First-principles data

Compound & Symmetry & Case & measured & Functional & Remark & Result \\
\hline
platinum nickel germanide (Pt$_2$Ni$_9$Ge) & I4/mmm & I4/mmm order with 56% unlike pairs & - & r2SCAN+rVV10 & - & calculated band gap 0.0 eV \\
BrClI$_2$N$_4$Zr$_4$ & Aem2 & - & - & HSE06+D3 & - & volume 23 Å³/atom \\
titanium zirconium bismuth phosphide (Ti$_3$ZrBi$_2$P$_2$) & P3m1 & - & - & GGA-PBEsol & - & density of states within about 0.2 eV of the Fermi level 0.400 states/eV per atom; shear modulus (Hill average) 65.56 GPa; Young's modulus (Hill average) 165.2 GPa; elastic constant C11 175.7 GPa; elastic constant C12 77.23 GPa; elastic constant C13 87.35 GPa \\
strontium lead magnesium hydride (SrPbMgH$_6$) & P3m1 & - & - & WC & - & energy of formation -0.2 eV/atom \\
Ni5Cu2 & Immm & - & - & HSEsol & - & calculated band gap 0.0 eV \\
nickel tin antimonide (Ni$_3$Sn$_2$Sb) & Cmcm & - & - & PET-OMat-S (machine-learned potential) & - & shear modulus (Hill average) 45.61 GPa; Young's modulus (Hill average) 120.7 GPa; Poisson's ratio (Hill average) 0.323; longitudinal speed of sound in a polycrystal 4.526 km/s; transverse speed of sound in a polycrystal 2.314 km/s; elastic Debye temperature 297.9 K \\
intermetallic CaMg$_5$ZnCu & C2/c & - & - & HSE06 & - & density of states within about 0.4 eV of the Fermi level 0.392 states/eV per atom \\
intermetallic TiMnPt$_2$ & P4/mmm & on the lattice of ZrMnPt2 & - & LDA (VWN) & - & net moment 0.7 μB/atom \\
B$_2$InO$_6$Sc & R$\bar{3}$ & - & - & evGW0@r2SCAN & - & calculated smallest direct gap 7.036 eV \\
intermetallic HfTiZn$_4$Al$_6$ & I$\bar{4}$2m & - & - & GGA-PBEsol & without LO-TO splitting & top optical phonon 354 cm-1 \\
titanium platinum indium antimonide (Ti$_2$Pt$_2$InSb) & I$\bar{4}$2d & - & - & B1WC & - & calculated smallest direct gap 1.577 eV \\
CaF2 & Fm-3m & -1.5% biaxial strain in the (110) plane & unstrained CaF2 (cubic, Fm-3m): density = 3.18 g/cm³ (293 K) & HSE06 & - & density 3.228 g/cm³; mean distance to the nearest neighbour 2.338 Å; shortest distance from Ca to its first shell of neighbours 2.338 Å; longest distance from Ca to its first shell of neighbours 2.371 Å; strain normal to the (110) plane 1.285 % \\